Simulation summary

Q: What does revPBE give for W2CSi (P-6m2)?
A: The volume is 13 Å^3/atom.

Task: estimate the PBE+U result for NiAs3O9 (Cc).
Answer: volume 14 Å^3/atom

Q: What does rev-vdW-DF2 give for Ag2PbBiI (P3m1) (remark: doubtful: the gap is so narrow that the bands may be inverted)?
A: The electron band mass is 0.27 m_0.

Task: estimate the DFT-r2SCAN result for MgSr3O4 (P4/mmm).
Answer: incompressibility 96 GPa

Q: What does PET-OMAD-S (machine-learned potential) give for TiZr3Hf2N6 (P3m1) (biaxially strained by -2.4% in the (0001) plane)?
A: The elastic strain energy is 15.85 meV per atom and the half-trace of the in-plane stress tensor (compression negative) is -9.893 GPa.

Task: estimate the DFT-r2SCAN result for HfSn3S8 (R-3m) (+1% biaxial strain in the (0001) plane).
Answer: calculated minimum direct band gap 1.094 eV

Task: estimate the DFT-PBE result for a free-standing 2D crystal of GaTe (isotropic in-plane strain of +1.5%).
Answer: harmonic average of the effective mass of holes over crystal directions 1.487 m_0, elastic strain energy 3.077 meV per atom and mean in-plane 2D stress (positive = tensile) 0.967 N/m

Task: estimate the MEAM (force field) result for VTi (Pm-3m).
Answer: G_VRH 68.03 GPa, VRH Young's modulus 175.3 GPa, total energy with respect to the P-6m2 structure -80.29 meV per atom and Poisson's ratio (Hill) 0.288

Q: What does PET-OMat-S (machine-learned potential) give for cubic perovskite CoSrO3 (Pm-3m) (biaxially strained by -0.5% in the (001) plane)?
A: The elastic strain energy is 0.261 meV per atom and the half-trace of the in-plane stress tensor (compression negative) is -0.661 GPa.

Task: estimate the DFT-PBEsol result for a free-standing 2D crystal of CdSnSe2 (same cell size and shape as SnHgSe2).
Answer: harmonic average of the effective mass of holes over crystal directions 0.672 m_0

Q: What does DFT-PBEsol give for MoNbCSi (R3m)?
A: The volume is 13 Å^3/atom.

Q: What does DFT-HSE06 give for sulvanite-type NbCu3S4?
A: The calculated electronic band gap is 2.6 eV.

Q: What does MACE-MPA-0 (machine-learned potential) give for NaSnTeSe (R3m) (pressure: 8 GPa)?
A: The volume is 24 Å^3/atom.

Q: What does rSCAN give for NaPSeTe (P3m1) (pressure: 3 GPa)?
A: The volume is 29 Å^3/atom.

Q: What does DFT-r2SCAN give for WNa2O4 (Fd-3m) (-1.5% [111] uniaxial strain) (remark: doubtful)?
A: The electron band mass is 5.08 m_0.

Task: estimate the MACE-MPA-0 (machine-learned potential) result for NaLiTa2O6 (R3) (+0.75% uniaxial strain along [0001]).
Answer: volume 12 Å^3/atom